DFT results

Task: estimate the HSE06 on r²SCAN geometries result for substitutional Ni on the Ga site at the Ga-core 90° Shockley partial in gallium(III) arsenide (GaAs) in No. 216 (Burgers vector 1/6⟨112⟩, line along ⟨110⟩, glide plane (111), core structure: glide set, with the double-period reconstruction, one defect per 16.0 Å of line) (remark: the same calculation in r2SCAN missed its lab check in Si).
Answer: dislocation binding energy with the Fermi level at the middle of the band gap, positive if attractive, defect charge -1 in the bulk and 0 at the dislocation core 0.57 eV and defect–dislocation binding energy for q = 0, positive for attraction 1.15 eV